First-principles data

When Zr2Rh12AlGa [I4/mmm] is calculated with PET-OMAD-S (machine-learned potential), the ΔHf is -0.5 eV per atom. We ran PET-MAD-S 1.6 (machine-learned potential) on MgPb3S2Se2 [R3m] and found that its ΔHf is -0.9 eV per atom. We ran DFT (PBEsol) on Zr2ZnN [R-3m] and found that its ΔHf is -1.1 eV per atom. When Ga8SiGe3O4 [C2] is calculated with DFT (PBEsol), the ΔHf is -0.6 eV per atom. When Mg6Pd2AlGa [Pmm2] is calculated with DFT (r2SCAN), the ΔHf is -0.4 eV per atom. We ran hybrid DFT (HSE06) on Nb2CuAl3 [P6_3/mmc] and found that its ΔHf is -0.5 eV per atom. In experiments on Ta2Al3 (phase not stated), the formation enthalpy is -94.6 kJ/mol (298 K, Knudsen effusion mass spectrometry). When Ta2Al3 [Fdd2] is calculated with hybrid DFT (HSE06) (remark: doubtful: it includes the strain energy of another functional's geometry), the ΔHf is -0.3 eV per atom. When ZrSn3S4Se4 [C2/m] is calculated with hybrid DFT (HSE06) (remark: doubtful: it includes the strain energy of another functional's geometry), the ΔHf is -0.6 eV per atom. We ran PET-OMAD-S (machine-learned potential) on RbSrCl2Br [P4/mbm] and found that its ΔHf is -2.2 eV per atom. We ran DFT (PBEsol) on GaBiO4 [Cmmm] and found that its ΔHf is -1.3 eV per atom. We ran DFT (PBEsol) on Y5HfP6 [C2/m] and found that its ΔHf is -1.6 eV per atom. When Mg2Au3Ag4 [C2/m] is calculated with DFT (r2SCAN), the ΔHf is -0.3 eV per atom. When RuNi [P3m1] is calculated with hybrid DFT (HSE06) (remark: doubtful: it includes the strain energy of another functional's geometry), the ΔHf is 0.3 eV per atom. When HfV2MoO10 [Pmn21] is calculated with DFT (r2SCAN), the ΔHf is -2.7 eV per atom. We ran DFT (r2SCAN) on CuAgBiO4 [P-1] (remark: doubtful) and found that its ΔHf is -0.7 eV per atom. We ran DFT (PBEsol) on Rb2LiIrH6 [P-3m1] and found that its ΔHf is -0.5 eV per atom.